r²SCAN+rVV10 gives C₈H₁₂I₂N₄Se₂ (P1̄, No. 2) an enthalpy of formation of -0.08 eV per atom.
r²SCAN predicts that Cu₃FeZn₄ (P4/mmm, No. 123) has a Bader partial charge averaged over Fe sites of 0.12 e, a Bader partial charge averaged over Cu sites of -0.15 e and a Bader partial charge averaged over Zn sites of 0.08 e.
r²SCAN+rVV10 gives C₁₂H₁₄N₂O₄Zn (P1̄, No. 2) an electron band mass of 6.00 m0.
r²SCAN+rVV10 gives GeLa₂S₅ (P2₁/c, No. 14) a lanthanum 5d occupation number per atom of 1.7, a lanthanum 4f occupation number per atom of 0.2, a La 4f-band center vs. VBM (occupied states) of -1.28 eV, a germanium 4s occupation number per atom of 1.2, a Ge 4s-band center vs. VBM (occupied states) of -9.70 eV and a germanium 4p occupation number per atom of 2.2.